First-principles data

We ran r2SCAN+rVV10 on AgZnInSe3 [C2221] and found that its maximum zone-center phonon frequency without the nonanalytic correction is 224 1/cm, its frequency of the most intense IR-active mode is 199 1/cm, its fraction of the total IR intensity in the strongest line is 15 %, its IIR of the most intense line is 145 km/mol per formula unit and its volume-normalized sum of all IR mode intensities is 6.14 km/mol per Å³.
We ran r2SCAN+rVV10 on Cs₂PaF₆ [No. 164] and found that its maximum zone-center phonon frequency without the nonanalytic correction is 527 1/cm.
We ran r²SCAN on Ti8C4N3 [C2/m] and found that its maximum zone-center phonon frequency without the nonanalytic correction is 722 1/cm, its min. optical phonon freq. is 190 1/cm and its root-mean-square vibrational frequency is 454 1/cm.
When YPd₂Ga [No. 62] is calculated with r²SCAN, the maximum zone-center phonon frequency without the nonanalytic correction is 240 1/cm, the min. optical phonon freq. is 42 1/cm and the in-phase vibration frequency of Y and its periodic replicas is 129.1 1/cm.
We ran r²SCAN on KYO₂ [No. 166] and found that its maximum zone-center phonon frequency without the nonanalytic correction is 480 1/cm, its position of the strongest Raman peak between 120 and 400 cm⁻¹ is 354 1/cm, its dS/dΩ of the strongest Raman line within 120–400 cm⁻¹ is 62.9 10⁻⁹ per cm and steradian, its peak area of the strongest Raman mode in the 120–400 cm⁻¹ region normalized to the area of the entire spectrum is 87 % and its combined scattering efficiency of all Raman peaks from 120 to 400 cm⁻¹ (longitudinal optical phonons omitted) is 62.9 10⁻⁹ per cm and steradian.
We ran r²SCAN on BaAu₃Zn₂ [No. 63] and found that its maximum zone-center phonon frequency without the nonanalytic correction is 205 1/cm, its min. optical phonon freq. is 47 1/cm and its in-phase vibration frequency of Ba and its periodic replicas is 76.5 1/cm.
We ran r2SCAN+rVV10 on Bi3AsTe6 [R3m] and found that its maximum zone-center phonon frequency without the nonanalytic correction is 175 1/cm.
We ran r²SCAN on ScHf4TaGe4 [Pm] and found that its maximum zone-center phonon frequency without the nonanalytic correction is 281 1/cm, its min. optical phonon freq. is 93 1/cm and its in-phase vibration frequency of Sc and its periodic replicas is 231 1/cm.
We ran r2SCAN+U on K2Ni3F8 [R-3m] and found that its maximum zone-center phonon frequency without the nonanalytic correction is 428 1/cm, its fraction of the total IR intensity in the strongest line is 36 %, its IIR of the most intense line is 790 km/mol per formula unit, its volume-normalized sum of all IR mode intensities is 11.26 km/mol per Å³ and its frequency of the most intense IR-active mode is 375 1/cm.
We ran r2SCAN+rVV10 on Sb₄O₅Br₂ [No. 14] and found that its maximum zone-center phonon frequency without the nonanalytic correction is 837 1/cm, its position of the strongest Raman peak between 120 and 400 cm⁻¹ is 265 1/cm, its dS/dΩ of the strongest Raman line within 120–400 cm⁻¹ is 465.5 10⁻⁹ per cm and steradian, its peak area of the strongest Raman mode in the 120–400 cm⁻¹ region normalized to the area of the entire spectrum is 14 % and its combined scattering efficiency of all Raman peaks from 120 to 400 cm⁻¹ (longitudinal optical phonons omitted) is 1447.6 10⁻⁹ per cm and steradian.
We ran r2SCAN+U on pseudobrookite-type CoTi₂O₅ and found that its maximum zone-center phonon frequency without the nonanalytic correction is 776 1/cm.
When Bi₂Ge₃O₉ [No. 176] is calculated with r²SCAN, the maximum zone-center phonon frequency without the nonanalytic correction is 888 1/cm, the strongest IR line intensity at 770–1250 cm⁻¹ normalized to the sum over the entire spectrum is 23 %, the IR intensity of the strongest mode between 770 and 1250 cm⁻¹ is 2515 km/mol per formula unit, the summed intensity of all IR-active modes within 770–1250 cm⁻¹ per unit volume is 14.49 km/mol per Å³ and the wavenumber of the most intense infrared band in the 770–1250 cm⁻¹ region is 783 1/cm.
When Hg₂Cd₂ZnTe₅ [No. 119] is calculated with r²SCAN, the maximum zone-center phonon frequency without the nonanalytic correction is 172 1/cm.
When Ag₂In₂TeSe₃ [No. 5] is calculated with r2SCAN+rVV10, the maximum zone-center phonon frequency without the nonanalytic correction is 208 1/cm, the fraction of the total IR intensity in the strongest line is 19 %, the IIR of the most intense line is 213 km/mol per formula unit and the volume-normalized sum of all IR mode intensities is 4.93 km/mol per Å³.
We ran r²SCAN on NaMg4Ag5 [P4/mmm] and found that its maximum zone-center phonon frequency without the nonanalytic correction is 240 1/cm, its min. optical phonon freq. is 43 1/cm and its in-phase vibration frequency of Na and its periodic replicas is 131.3 1/cm.
We ran r2SCAN+D4 on Zn(OH)₂ [No. 19] and found that its maximum zone-center phonon frequency without the nonanalytic correction is 3353 1/cm, its position of the strongest Raman peak is 3204 1/cm and its strongest-peak-to-total Raman area ratio A_peak/A_total is 48 %.